Computed values

monoclinic Cs2NaLi2Br5 [C2/m] was studied in r2SCAN, where its mean atomic volume equals 32.5 A^3/atom.
Within PBEsol, orthorhombic Ni5Si2 (110) [Cccm] (10.0 Å film) is found to have a workfunction of 4.86 eV.
Within HSE06, a neutral gallium antisite on the phosphorus site (site 4 of 4) in rhombohedral GaAl6P4As3 [R3m] (42-atom cell) (remark: doubtful: the moment doesn't fit the electron count, so bands are partly filled on this k-mesh) is found to have a computed largest Eg near the Fermi energy of 0.750 eV, a computed electronic gap between occupied and empty levels of 0.000 eV, a net spin magnetic moment per cell of 1 μ_B and a max. atomic spin moment ms of 0.166 μ_B.
Within r²SCAN+SOC, a gallium-on-carbon substitution in orthorhombic NaHCN2 [Pbcm] (1 in 8) is found to have a net spin magnetic moment per cell of 0.999 μ_B, a max. atomic spin moment ms of 0.554 μ_B and a magnitude of the largest atomic orbital magnetic moment of 0.000 μ_B.